adsorbate-free Ta (110) facet, C atom (in C8H10O2Ru; bonded to 3 H and C; one of 2 alike) of the adsorbed product of the step Ru(dmbd)(CO)3 → Ru(dmbd)(CO)2* + CO* (dmbd = 2,3-dimethylbutadiene), coverage 0.81 per nm² | RPBE ΔSCF on r2SCAN+rVV10 geometries (remark: its lab check passed, but had no case like this; the product may have lower forms; a charge-transfer final state, so the main line may lie higher) | BE(C 1s) relative to the Fermi edge with single-line experimental calibration: 285.10 eV
dehydrated a-SiO2 (strained, exposed Si sites, 1.4 free OH nm⁻²), C atom (in C8H11O2Si; bonded to 2 C and Si) of reacted SiPh(OMe)3 (split into C8H11O2Si (on O) and CH3O (on Si)), coverage 0.69 per nm² | PBEsol ΔSCF on r2SCAN+rVV10 geometries (remark: its lab check passed, but had no case like this; one small patch, and a learned potential made the glass; the surface is metastable, as it has a lower form; other products may be lower) | EB(C 1s) (adsorbate-free surface E_vac = 0, calibrated to one experimental line): 289.20 eV
p(2×2)-O/Ir(111) (0.25 ML, fcc hollow), C atom (in C2H5Zn; bonded to 3 H and C) of reacted ZnEt2 (split into C2H5Zn (on Ir) and C2H5 (on Ir)), coverage 0.98 per nm² | r2SCAN ΔSCF on r2SCAN+rVV10 geometries (remark: its lab check passed, but had no case like this; other products may be lower) | BE(C 1s) relative to the Fermi edge with single-line experimental calibration: 283.60 eV
bare Cu(111), C atom (bonded to H, O and C) of intact adsorbed MeCHO, coverage 1.14 per nm² | PBEsol ΔSCF on r2SCAN+rVV10 geometries | BE(C 1s) relative to the Fermi edge with single-line experimental calibration: 285.82 eV